PBEsol+D3(BJ) gives CdCl$_2$ (space group P4$_2$/mnm) (remark: doubtful: it includes the strain energy of another functional's geometry) a relative total energy (Pnnm phase taken as zero) of 10.83 meV/atom.

r2SCAN predicts that InS (space group P6$_3$mc) has a relative total energy (Pnnm phase taken as zero) of 309.7 meV/atom.

MACE-MPA-0 (machine-learned potential) gives pyrite-type FeTe$_2$ (remark: doubtful: it includes the strain energy of another functional's geometry) a relative total energy (Pnnm phase taken as zero) of 15.31 meV/atom.

PET-OMat-S (machine-learned potential) predicts that Al$_2$SiO$_5$ (space group C2/c) has a relative total energy (Pnnm phase taken as zero) of 101.2 meV/atom.

WC predicts that PtGe$_2$ (space group I4/mmm) (remark: doubtful: it includes the strain energy of another functional's geometry) has a relative total energy (Pnnm phase taken as zero) of 385.3 meV/atom.

r2SCAN predicts that FeSb$_2$ (space group I4/mcm) (remark: not the ground state; doubtful: it includes the strain energy of another functional's geometry) has a relative total energy (Pnnm phase taken as zero) of 151.9 meV/atom.

LAK gives pyrite-type CoTe$_2$ (remark: doubtful: it includes the strain energy of another functional's geometry) a relative total energy (Pnnm phase taken as zero) of 30.08 meV/atom.

SevenNet-l3i5 (machine-learned potential) predicts that CuS$_2$ (space group Pa$\bar{3}$) (started as Pbca) (remark: doubtful: it includes the strain energy of another functional's geometry) has a relative total energy (Pnnm phase taken as zero) of -5.29 meV/atom.